Relaxed structures from a DFT study of interstitial Ge at the 90° Shockley partial in Si (Fd-3m)

They can include metastable forms and reference structures, such as a clean host or a free molecule. Learned potentials proposed many of the starting structures, and made any amorphous part.

The defect in the dipole's cell (GeSi576), relaxed in r2SCAN:
577
Lattice="18.8602 -18.9094 0.0129 21.0645 18.9094 -0.0214 0 0 15.3992" pbc="T T T"
Si 19.654 -16.152 0.018
Si 21.839 -15.349 0.017
Si 21.744 -12.992 0.008
Si 23.928 -12.162 0.005
Si 19.513 -6.697 0.003
Si 8.261 -5.889 0.003
Si 21.739 -5.907 0
Si 34.815 -3.626 0.028
Si 21.832 -3.549 0
Si 3.69 -2.76 0.018
Si 17.435 -2.758 0
Si 17.729 -0.408 0.009
Si 24.364 -0.409 0.039
Si 36.736 -0.41 0
Si 26.645 0.35 0.031
Si 1.123 0.399 0.041
Si 19.967 0.396 0.001
Si 20.253 2.746 0.005
Si 26.997 2.7 0.038
Si 7.345 2.79 -0.003
Si 13.742 2.895 0.011
Si 29.309 3.444 0.042
Si 22.503 3.541 0.01
Si 15.95 3.608 0.002
Si 29.356 5.832 0.015
Si 16.015 5.943 -0.001
Si 22.616 5.899 0.002
Si 31.611 6.635 -0.011
Si 18.226 6.711 -0.003
Si 24.862 6.672 0.009
Si 24.894 9.039 0
Si 18.251 9.057 -0.003
Si 13.85 9.831 0.003
Si 20.458 9.849 -0.006
Si 27.13 9.82 0.004
Si 13.83 12.166 0.006
Si 20.428 12.204 -0.007
Si 27.106 12.197 -0.006
Si 16.025 12.947 0.008
Si 22.638 12.992 -0.008
Si 22.548 15.35 -0.007
Si 18.116 16.136 -0.001
Si 3.377 -0.399 0.087
Si 7.636 0.426 0.069
Si 13.342 0.614 0.26
Si 11.132 0.618 1.254
Si 31.388 0.405 1.554
Si 11.719 -3.43 1.801
Si 10.577 2.87 1.756
Si 16.335 -16.145 1.935
Si 18.534 -15.347 1.941
Si 18.425 -12.993 1.932
Si 25.03 -12.955 1.917
Si 13.956 -12.207 1.929
Si 20.63 -12.207 1.931
Si 20.587 -9.856 1.927
Si 13.918 -9.832 1.921
Si 27.191 -9.809 1.895
Si 9.433 -9.052 1.932
Si 22.792 -9.067 1.927
Si 29.409 -9.078 1.91
Si 16.152 -9.045 1.932
Si 29.401 -6.752 1.91
Si 16.172 -6.676 1.935
Si 22.802 -6.727 1.925
Si 9.437 -6.646 1.922
Si 25.012 -5.972 1.912
Si 31.587 -5.951 1.945
Si 18.415 -5.904 1.932
Si 11.687 -5.831 1.862
Si 25.044 -3.642 1.912
Si 31.564 -3.603 1.931
Si 4.841 -3.537 1.946
Si 18.51 -3.543 1.937
Si 27.25 -2.952 1.914
Si 20.758 -2.755 1.93
Si 33.726 -2.789 1.947
Si 14.053 -2.705 1.904
Si 20.993 -0.401 1.943
Si 23.241 0.397 1.928
Si 37.764 0.411 1.928
Si 23.593 2.741 1.938
Si 30.66 2.674 1.866
Si 4.086 2.761 1.933
Si 16.962 2.753 1.929
Si 19.187 3.546 1.931
Si 32.891 3.516 1.904
Si 6.235 3.611 1.902
Si 12.71 3.732 1.914
Si 19.296 5.901 1.923
Si 25.981 5.869 1.934
Si 32.796 5.886 1.909
Si 12.734 6.04 1.919
Si 28.249 6.619 1.947
Si 14.948 6.744 1.922
Si 21.52 6.696 1.924
Si 8.348 6.775 1.854
Si 28.268 9.021 1.93
Si 14.954 9.073 1.924
Si 21.557 9.056 1.921
Si 17.157 9.842 1.923
Si 23.783 9.843 1.921
Si 17.129 12.181 1.926
Si 23.761 12.208 1.92
Si 19.317 12.991 1.919
Si 25.984 13.005 1.919
Si 19.229 15.342 1.917
Si 21.415 16.144 1.917
Si 21.123 18.506 1.931
Si 7.064 -2.708 1.953
Si 27.509 -0.649 1.984
Si 14.522 -0.376 2.004
Si 33.546 -0.425 1.957
Si 4.499 0.416 2.007
Si 16.738 0.399 1.957
Si 25.885 3.496 1.952
Si 6.807 -0.34 2.108
Si 29.718 -0.566 2.745
Si 11.232 -0.344 3.459
Si 10.66 -2.652 3.749
Si 9.471 3.688 3.692
Si 26.087 -9.077 3.832
Si 12.781 -9.037 3.84
Si 26.079 -6.752 3.844
Si 12.791 -6.638 3.82
Si 28.299 -6.057 3.847
Si 28.261 -3.754 3.849
Si 24.052 -2.781 3.849
Si 30.372 -2.818 3.844
Si 27.022 2.635 3.85
Si 13.682 2.783 3.82
Si 34.06 2.763 3.848
Si 15.897 3.552 3.847
Si 36.272 3.566 3.847
Si 29.395 5.728 3.843
Si 15.992 5.903 3.842
Si 22.622 5.907 3.847
Si 9.453 6.014 3.757
Si 31.626 6.624 3.839
Si 18.207 6.687 3.846
Si 24.869 6.687 3.845
Si 11.645 6.781 3.839
Si 18.241 9.036 3.843
Si 11.641 9.103 3.84
Si 24.91 9.061 3.842
Si 13.851 9.85 3.841
Si 20.447 9.839 3.843
Si 27.151 9.858 3.84
Si 13.834 12.185 3.842
Si 20.42 12.195 3.842
Si 27.149 12.25 3.838
Si 16.026 12.975 3.842
Si 22.627 12.987 3.841
Si 22.531 15.343 3.842
Si 18.132 16.149 3.844
Si 19.655 -16.147 3.871
Si 21.84 -15.345 3.869
Si 15.098 -12.985 3.859
Si 21.737 -12.995 3.859
Si 17.315 -12.2 3.862
Si 23.929 -12.198 3.853
Si 10.55 -9.88 3.854
Si 23.886 -9.857 3.85
Si 17.272 -9.839 3.856
Si 19.493 -9.059 3.855
Si 19.515 -6.701 3.854
Si 15.052 -5.874 3.859
Si 21.737 -5.914 3.853
Si 8.326 -5.81 3.856
Si 21.828 -3.559 3.854
Si 34.827 -3.589 3.855
Si 15.12 -3.497 3.867
Si 8.314 -3.394 3.85
Si 3.666 -2.764 3.862
Si 17.411 -2.747 3.865
Si 3.352 -0.403 3.876
Si 17.692 -0.396 3.928
Si 24.263 -0.426 3.852
Si 36.749 -0.395 3.866
Si 26.497 0.31 3.851
Si 1.122 0.405 3.865
Si 13.427 0.424 3.897
Si 19.951 0.397 3.892
Si 34.535 0.433 3.858
Si 20.254 2.747 3.858
Si 7.3 2.895 3.855
Si 29.416 3.267 3.851
Si 22.501 3.545 3.854
Si 7.712 0.605 4.123
Si 29.703 -0.534 4.974
Si 9.913 0.61 5.123
Si 10.449 2.855 5.623
Si 11.708 -3.44 5.735
Si 27.495 -0.645 5.728
Si 12.66 3.59 5.747
Si 28.25 6.615 5.741
Si 8.359 6.75 5.708
Si 28.268 9.017 5.748
Si 16.332 -16.147 5.807
Si 18.533 -15.352 5.803
Si 18.427 -12.995 5.793
Si 25.026 -12.944 5.793
Si 13.953 -12.208 5.783
Si 20.632 -12.209 5.789
Si 20.587 -9.856 5.784
Si 13.918 -9.834 5.767
Si 27.196 -9.826 5.753
Si 9.432 -9.058 5.777
Si 16.152 -9.051 5.779
Si 22.793 -9.069 5.777
Si 29.405 -9.064 5.78
Si 9.434 -6.655 5.778
Si 16.177 -6.684 5.776
Si 22.802 -6.726 5.781
Si 29.397 -6.742 5.788
Si 25.01 -5.966 5.775
Si 18.42 -5.91 5.78
Si 31.582 -5.938 5.758
Si 11.68 -5.839 5.758
Si 18.52 -3.551 5.78
Si 25.044 -3.636 5.788
Si 31.557 -3.587 5.772
Si 4.825 -3.549 5.777
Si 27.253 -2.952 5.789
Si 20.766 -2.757 5.783
Si 33.724 -2.789 5.76
Si 7.034 -2.71 5.767
Si 14.013 -2.699 5.816
Si 21.034 -0.406 5.797
Si 33.54 -0.427 5.75
Si 4.329 0.407 5.831
Si 23.267 0.397 5.789
Si 37.79 0.412 5.798
Si 16.943 2.747 5.777
Si 23.6 2.742 5.768
Si 30.658 2.673 5.839
Si 4.083 2.771 5.785
Si 19.174 3.539 5.775
Si 25.891 3.497 5.75
Si 32.889 3.515 5.79
Si 6.24 3.63 5.799
Si 12.704 5.937 5.751
Si 19.291 5.896 5.77
Si 25.982 5.869 5.757
Si 32.793 5.885 5.772
Si 14.916 6.702 5.76
Si 21.516 6.692 5.768
Si 14.938 9.043 5.755
Si 21.555 9.052 5.766
Si 17.145 9.826 5.761
Si 23.779 9.838 5.763
Si 17.124 12.171 5.757
Si 23.754 12.201 5.763
Si 19.315 12.986 5.766
Si 25.974 12.998 5.758
Si 19.231 15.342 5.768
Si 21.42 16.145 5.772
Si 21.167 18.513 5.791
Si 6.536 -0.374 5.883
Si 14.253 -0.337 5.947
Si 16.571 0.405 5.851
Si 31.388 0.405 6.163
Si 9.819 -0.374 7.306
Si 10.409 -2.684 7.592
Si 9.468 3.678 7.582
Si 9.444 6.001 7.635
Si 19.654 -16.151 7.732
Si 21.839 -15.348 7.725
Si 15.075 -13.007 7.717
Si 21.744 -12.992 7.715
Si 17.296 -12.209 7.718
Si 23.928 -12.162 7.711
Si 10.549 -9.873 7.708
Si 17.261 -9.844 7.711
Si 23.9 -9.821 7.705
Si 12.785 -9.06 7.694
Si 19.486 -9.057 7.71
Si 26.107 -9.039 7.68
Si 12.812 -6.674 7.671
Si 19.512 -6.697 7.711
Si 26.126 -6.701 7.697
Si 8.261 -5.889 7.7
Si 15.067 -5.901 7.703
Si 21.738 -5.908 7.709
Si 28.342 -5.939 7.715
Si 28.396 -3.597 7.725
Si 34.814 -3.626 7.678
Si 8.188 -3.515 7.694
Si 15.163 -3.534 7.702
Si 21.833 -3.549 7.715
Si 3.69 -2.76 7.72
Si 17.434 -2.758 7.706
Si 24.062 -2.759 7.714
Si 17.729 -0.408 7.716
Si 24.36 -0.409 7.688
Si 36.733 -0.41 7.712
Si 34.507 0.343 7.728
Si 19.966 0.396 7.708
Si 26.639 0.352 7.687
Si 20.252 2.746 7.698
Si 26.999 2.7 7.668
Si 34.024 2.688 7.728
Si 7.345 2.79 7.699
Si 13.742 2.895 7.709
Si 29.32 3.434 7.679
Si 22.501 3.541 7.69
Si 36.233 3.537 7.715
Si 15.949 3.607 7.698
Si 29.356 5.827 7.675
Si 16.015 5.943 7.687
Si 22.615 5.9 7.69
Si 31.609 6.634 7.692
Si 11.647 6.747 7.673
Si 18.225 6.711 7.693
Si 24.861 6.672 7.681
Si 24.893 9.04 7.685
Si 11.643 9.07 7.679
Si 18.25 9.057 7.688
Si 13.849 9.833 7.669
Si 20.458 9.849 7.691
Si 27.129 9.822 7.673
Si 13.829 12.168 7.666
Si 20.427 12.204 7.692
Si 27.105 12.199 7.678
Si 16.024 12.948 7.673
Si 22.637 12.992 7.692
Si 22.547 15.35 7.697
Si 18.115 16.136 7.685
Si 30.612 -2.848 7.775
Si 3.376 -0.399 7.8
Si 1.121 0.399 7.773
Si 7.637 0.427 7.771
Si 13.344 0.613 7.96
Si 31.191 -0.607 8.246
Si 11.134 0.616 8.953
Si 11.718 -3.428 9.501
Si 33.28 -0.621 9.507
Si 10.578 2.867 9.454
Si 18.421 -12.998 9.641
Si 25.029 -12.96 9.62
Si 13.893 -12.271 9.638
Si 20.629 -12.202 9.637
Si 13.891 -9.876 9.626
Si 20.597 -9.846 9.631
Si 27.186 -9.82 9.601
Si 16.129 -9.071 9.637
Si 29.399 -9.092 9.619
Si 9.43 -9.046 9.631
Si 22.806 -9.042 9.631
Si 29.396 -6.772 9.629
Si 16.162 -6.694 9.639
Si 22.835 -6.692 9.63
Si 9.436 -6.642 9.622
Si 31.609 -6.074 9.639
Si 18.407 -5.912 9.636
Si 25.051 -5.905 9.622
Si 11.686 -5.828 9.564
Si 25.143 -3.554 9.628
Si 4.84 -3.545 9.645
Si 18.508 -3.547 9.643
Si 33.752 -2.911 9.624
Si 20.758 -2.754 9.639
Si 27.362 -2.78 9.645
Si 14.052 -2.702 9.605
Si 21.018 -0.4 9.64
Si 27.616 -0.432 9.645
Si 23.279 0.398 9.617
Si 23.59 2.747 9.612
Si 30.363 2.658 9.645
Si 4.088 2.757 9.636
Si 16.966 2.759 9.629
Si 32.72 3.364 9.628
Si 19.194 3.548 9.63
Si 25.869 3.515 9.597
Si 6.236 3.607 9.604
Si 12.711 3.73 9.613
Si 32.718 5.782 9.615
Si 19.297 5.904 9.621
Si 25.971 5.885 9.606
Si 12.737 6.036 9.617
Si 14.95 6.741 9.608
Si 21.525 6.693 9.621
Si 28.226 6.666 9.596
Si 8.344 6.767 9.557
Si 28.257 9.05 9.601
Si 14.956 9.068 9.599
Si 21.558 9.053 9.618
Si 17.157 9.841 9.611
Si 23.785 9.836 9.616
Si 17.125 12.18 9.607
Si 23.76 12.202 9.618
Si 19.313 12.99 9.615
Si 25.985 12.996 9.614
Si 19.216 15.342 9.617
Si 21.403 16.141 9.616
Si 21.08 18.499 9.649
Si 16.321 -16.166 9.658
Si 18.522 -15.355 9.653
Si 31.61 -3.777 9.666
Si 7.062 -2.711 9.653
Si 14.526 -0.373 9.706
Si 4.502 0.412 9.714
Si 16.741 0.404 9.662
Si 37.697 0.383 9.676
Si 6.808 -0.343 9.81
Si 29.816 0.352 9.776
Si 11.233 -0.343 11.158
Si 10.659 -2.651 11.448
Si 9.472 3.68 11.391
Si 23.902 -9.838 11.55
Si 12.772 -9.042 11.54
Si 26.101 -9.045 11.531
Si 26.121 -6.708 11.543
Si 12.789 -6.64 11.519
Si 28.33 -5.958 11.546
Si 28.407 -3.625 11.55
Si 8.313 -3.394 11.549
Si 30.589 -2.839 11.547
Si 24.082 -2.747 11.549
Si 30.995 -0.531 11.547
Si 33.936 2.63 11.543
Si 26.943 2.739 11.545
Si 13.685 2.785 11.52
Si 29.229 3.528 11.519
Si 36.174 3.48 11.544
Si 15.9 3.56 11.547
Si 15.992 5.914 11.541
Si 22.626 5.903 11.547
Si 29.323 5.885 11.538
Si 9.453 6.004 11.456
Si 31.595 6.622 11.538
Si 18.209 6.693 11.546
Si 24.874 6.679 11.545
Si 11.645 6.768 11.539
Si 18.236 9.044 11.543
Si 11.642 9.085 11.539
Si 24.91 9.055 11.541
Si 13.867 9.79 11.539
Si 20.447 9.837 11.543
Si 27.15 9.855 11.538
Si 13.861 12.101 11.54
Si 20.415 12.192 11.541
Si 27.148 12.246 11.537
Si 16.034 12.935 11.542
Si 22.624 12.979 11.541
Si 22.522 15.336 11.542
Si 18.124 16.156 11.544
Si 19.661 -16.151 11.57
Si 21.843 -15.342 11.568
Si 15.047 -13.054 11.558
Si 21.744 -12.989 11.558
Si 17.273 -12.235 11.561
Si 23.935 -12.185 11.552
Si 10.546 -9.881 11.553
Si 17.255 -9.867 11.555
Si 19.482 -9.068 11.554
Si 19.518 -6.706 11.553
Si 15.048 -5.876 11.559
Si 21.744 -5.903 11.552
Si 8.323 -5.809 11.556
Si 34.849 -3.641 11.555
Si 15.119 -3.497 11.566
Si 21.851 -3.547 11.553
Si 3.66 -2.774 11.561
Si 17.408 -2.744 11.565
Si 3.344 -0.413 11.574
Si 17.707 -0.393 11.628
Si 24.323 -0.395 11.552
Si 36.545 -0.41 11.569
Si 34.149 0.246 11.561
Si 1.111 0.397 11.563
Si 13.428 0.427 11.596
Si 19.975 0.398 11.592
Si 26.555 0.399 11.55
Si 20.266 2.749 11.557
Si 7.301 2.888 11.554
Si 22.518 3.541 11.553
Si 7.717 0.6 11.823
Si 9.916 0.608 12.824
Si 29.813 0.309 13.331
Si 10.451 2.853 13.324
Si 27.191 -9.838 13.445
Si 31.608 -3.772 13.434
Si 11.707 -3.438 13.433
Si 37.729 0.384 13.449
Ge 30.372 2.656 13.442
Si 12.661 3.587 13.448
Si 8.356 6.741 13.403
Si 16.321 -16.168 13.479
Si 18.523 -15.359 13.488
Si 18.423 -13.001 13.483
Si 25.024 -12.949 13.489
Si 13.897 -12.265 13.474
Si 20.631 -12.204 13.482
Si 13.893 -9.872 13.461
Si 20.597 -9.847 13.479
Si 9.429 -9.052 13.477
Si 16.132 -9.073 13.474
Si 29.394 -9.078 13.47
Si 22.806 -9.045 13.472
Si 29.393 -6.762 13.468
Si 9.433 -6.651 13.477
Si 16.168 -6.7 13.471
Si 22.833 -6.693 13.475
Si 31.607 -6.069 13.462
Si 18.413 -5.917 13.474
Si 25.047 -5.903 13.464
Si 11.679 -5.836 13.455
Si 4.824 -3.557 13.476
Si 18.518 -3.555 13.473
Si 25.138 -3.553 13.471
Si 33.751 -2.909 13.484
Si 20.766 -2.756 13.473
Si 27.358 -2.786 13.458
Si 7.032 -2.714 13.466
Si 14.012 -2.696 13.514
Si 21.062 -0.405 13.5
Si 27.603 -0.439 13.462
Si 4.331 0.403 13.521
Si 16.574 0.41 13.546
Si 23.308 0.397 13.501
Si 23.6 2.748 13.49
Si 4.086 2.767 13.48
Si 16.948 2.753 13.478
Si 32.758 3.378 13.465
Si 19.183 3.541 13.476
Si 25.879 3.515 13.5
Si 6.24 3.626 13.496
Si 32.724 5.79 13.464
Si 12.706 5.933 13.452
Si 19.293 5.899 13.471
Si 25.973 5.885 13.484
Si 14.918 6.698 13.472
Si 21.521 6.688 13.471
Si 28.228 6.66 13.486
Si 14.941 9.037 13.477
Si 21.555 9.048 13.467
Si 28.257 9.044 13.473
Si 17.146 9.825 13.472
Si 23.782 9.83 13.468
Si 17.121 12.169 13.475
Si 23.754 12.195 13.464
Si 19.311 12.986 13.468
Si 25.975 12.988 13.462
Si 19.219 15.34 13.468
Si 21.41 16.141 13.472
Si 21.128 18.506 13.473
Si 33.276 -0.62 13.609
Si 6.537 -0.378 13.579
Si 14.255 -0.334 13.644
Si 31.19 -0.618 14.875
Si 9.818 -0.375 15.007
Si 30.614 -2.859 15.334
Si 10.409 -2.685 15.292
Si 9.467 3.678 15.281
Si 9.444 6.001 15.332
Si 15.077 -13.005 15.398
Si 17.297 -12.207 15.405
Si 10.549 -9.873 15.401
Si 17.262 -9.842 15.402
Si 23.9 -9.821 15.399
Si 12.785 -9.059 15.386
Si 19.487 -9.057 15.402
Si 26.107 -9.041 15.369
Si 12.812 -6.673 15.365
Si 26.126 -6.702 15.381
Si 15.067 -5.9 15.397
Si 28.341 -5.941 15.386
Si 28.394 -3.6 15.38
Si 8.188 -3.515 15.394
Si 15.163 -3.533 15.397
Si 24.062 -2.759 15.391
Si 34.512 0.344 15.377
Si 34.035 2.691 15.371
Si 36.241 3.54 15.378
Si 11.647 6.747 15.371
Si 11.643 9.07 15.373
